Calculated properties

| crystal | symmetry | case | functional | remark | result |
|---|---|---|---|---|---|
| *CCHCH₂CCCHCHC → *CCHCHCCCH₂CC + *H over Ir(211) | - | - | r²SCAN+rVV10//rev-vdW-DF2 | the same calculation in rev-vdW-DF2 missed its lab check | forward barrier Ea,fwd, referenced to the adsorbed reactant 1.16 eV |
| oxygen vacancy in a stack of (010)-oriented monoclinic HfO₂ between two TiN(001) electrodes | - | N = 9.4×10¹³ cm⁻², 2.2 Å from the electrode's outermost plane at interface 2, site with 4 Hf and 1 Ti bonds | PBEsol | one site in one model | Bader electrons gained by the electrode from the defect 0.20 |
| a-Si₄O₅N₂ | - | one Cl2 molecule, at the migration bottleneck of one glass model, inside a ring with 6 Si, 1 N and 5 O members, centred 1.95 Å from the nearest atom before gas insertion, tightest contact 2.65 Å from guest Cl to host O | r²SCAN on r²SCAN+rVV10 geometries | not checked against measurements; a learned potential made the glass; for the intact gas, which may also react with the glass | overall permeation barrier along the optimal minimum-energy path (MEP) through the glass, referenced to the isolated gas species 3.06 eV; migration barrier from the lowest-energy site to the highest saddle point on the most favorable path through the glass 3.11 eV |
| bare Cu(111) | - | F atom (bonded to 3 Cu of the surface; one of 2 alike) of reacted NF3 (split into FN (on Cu) and 2 × F (on Cu)), coverage 1.14 per nm² | RPBE ΔSCF on r²SCAN+rVV10 geometries | its lab check passed, but had no case like this; other products may be lower | binding energy of the F 1s photoemission line (zero at the Fermi level, calibrated using one measured line) 683.01 eV |
| clean Ru(0001) surface | - | band of the torsion of CH3 bonded to three Ru (one mode per cell) at the reacting site before the step Me* + H* → CH4 (earlier: CH4 dissociates at a bond to H), 1.0 nm² per periodic cell | rev-vdW-DF2 | such values missed their lab check in r2SCAN+rVV10 | vibrational frequency in the harmonic approximation 467 cm^-1 |
| the gas-phase dissociative electron attachment e⁻ + GeFBr → GeF⁻ + Br | - | - | CCSD(T)//ωB97X-D3(BJ) | not checked against measurements | thermochemical threshold at 0 K 2.59 eV |
| wurtzite GaN | P6₃mc, #186 | point defect Au_{Ga}, spin state with total moment 3 μB for defect charge +1 and 2 μB for defect charge 0 | HISS | - | ΔQ (+1/0) 2.73 amu^½ Å; ΔR_max between charge states +1 and 0 0.16 Å |
| P on the Cu site at the (112)[11̄0] symmetric tilt grain boundary in θ-CuAl₂ | - | one solute per 0.83 nm² of boundary area | r2SCAN | not checked against measurements; the fracture surfaces are metastable | Rice-Wang strengthening energy per solute atom (positive = strengthening, negative = embrittling), solute in its most stable site on either fracture surface -1.58 eV; change in work of separation per area, solute in the most favourable surface site on either side of the fracture -0.31 J m⁻²; energy to transfer the solute from a substitutional site in bulk CuAl₂ to its most stable site on either fracture surface -1.73 eV |
| vapor-phase ligand metathesis of SiH₂Cl₂ with Al(CH₃)₃ giving SiH₂ClCH₃ and Al(CH₃)₂Cl | - | - | ωB97M-V//ωB97X-D3(BJ) | not checked against measurements | enthalpy change from reactants to products at 298 K -86.5 kJ/mol; reaction free energy ΔG at 100 °C and 1 bar -89.4 kJ/mol; reaction free energy ΔG at 200 °C and 1 bar -90.4 kJ/mol; reaction free energy ΔG at 300 °C and 1 bar -91.5 kJ/mol; reaction free energy ΔG at 400 °C and 1 bar -92.6 kJ/mol |
| ion-pair production in the gas phase (e + NHBr₂ → NBr₂⁺ + H⁻ + e) | - | - | ωB97M-V//ωB97X-D3(BJ) | not checked against measurements | thermochemical threshold at 0 K 12.36 eV |
| aqueous Zr-O scission with HF as the etching species (ZrF₃-OZr(OH)₃ cluster for ZrO₂) | - | 3 additional explicit H₂O, etchant at 1 mol L⁻¹, path starting with binding of the new group at the metal center | ωB97M-V/C-PCM//B3LYP-D4 | this method missed its lab check; includes the metal's uptake of water; the metal may hold too few waters; forms with a further bridge, which can be much lower, were left out | G(reactant complex) − G(separated reactants) at 25 °C -113.4 kJ/mol; ΔG‡(TS1) vs. separated reactants (Zr–F formation + H transfer, 25 °C) -95.0 kJ/mol; G(intermediate) − G(separated reactants) at 25 °C (bond intact, new non-aqua ligand on the metal) -193.5 kJ/mol; Gibbs free energy of TS2 (Zr–O bond cleavage) relative to the separated reactants at 25 °C -129.5 kJ/mol; Gibbs free energy of the product complex relative to the separated reactants at 25 °C -126.8 kJ/mol |
| gas-phase dissociative ionization e⁻ + CF3COMe → CF3C(O)CH2 + H⁺ + 2 e⁻ | - | parent molecule: 1,1,1-trifluoroacetone | CCSD(T)//ωB97X-D3(BJ) | - | thermochemical threshold at 0 K 17.70 eV |
| a-Al₂O₃ with a surface OH coverage of 7.2 per nm² | - | reaction O-H* + MoCl5 → O-MoCl4* + HCl at a full inhibitor layer of benzotriazole (bound by benzotriazole + OH* → C6H4N3* + H2O; 3.6 per nm²), in-plane cell area 1.11 nm² | optB88-vdW//r²SCAN+rVV10 | not checked against measurements; a structure isn't fully relaxed; from a constrained structure, not a true saddle; one patch of a glass that a learned potential made; the slab has a lower form | transition-state energy referenced to the reactants at infinite separation 3.16 eV; activation energy Ea referenced to the adsorbed state 3.90 eV; TS energy on the inhibited surface relative to that on the uninhibited surface, each at its best site 4.39 eV |
| bare Ru(0001) versus methylated amorphous SiO2 (a model of SiOCH), with 2.8 Si-CH3 and 1.4 OH per nm² | - | initial uptake of bis(cyclopentadienyl)ruthenium after the inhibitor butylphosphonic acid (100 Pa; a full layer wherever it stays), precursor at 10 Pa | transition-state theory on r²SCAN+rVV10 (no better than guessing on published processes) | this method missed its lab check on sticking probabilities; first steps on ideal surfaces, not a film's selectivity; one patch of a glass that a learned potential made; the slab may have a lower form; this approach missed its lab check on selectivity; uptake on Ru(0001) is rough | log10(R_Ru(0001)/R_SiOCH) for uptake at 150 °C -36.4; log10(R_Ru(0001)/R_SiOCH) for uptake at 250 °C -29.5 |
| the gas-phase dissociation SiH2(py) → SiH(py) + H | - | py: pyridine | CCSD(T)//ωB97X-D3(BJ) | not checked against measurements | bond cleavage energy at 0 K 3.07 eV |
| atomic C on the Pd(111) surface | - | 1.7 C atoms/nm², most stable site | BEEF-vdW on rescaled rev-vdW-DF2 geometries | the same calculation in rev-vdW-DF2 missed its lab check on pure metals | C adatom binding energy (gas reference: CH₄ − 2 H₂, exothermic negative) 2.00 eV |